Simulation summary

* CoGe₂Sc₂ (No. 12): r²SCAN max. atomic moment 0.97 Bohr magnetons, magnetisation μ0M 0.00 T, absolute spin polarisation at the Fermi level 0.0 %, FM stabilisation energy against the most favourable competing order -7 meV per magnetic atom